Within r²SCAN+rVV10, a neutral S vacancy in ZrAsS in Immm (S-rich) is found to have a formation energy of 3.34 eV.
LuAlO₃ in Pnma, No. 62 was studied in r²SCAN+U, at the ground state's structure, where its estimated depth of Ce³⁺'s 5d level below the conduction band equals 0.93 eV.
Within r²SCAN, Ba₃Ga₃SbSi₂O₁₄ in P321, No. 150 is found to have a volume of 14.2 Å³/atom.
MnNiP₂ in Pmc2₁, No. 26 was studied in r²SCAN, where its elongation of the equilibrium shape equals 1.04, its flatness of the equilibrium shape equals 1.08, its mean surface energy of the equilibrium shape equals 1.06 J/m² and its formation energy of a 5 nm particle equals -0.382 eV per atom.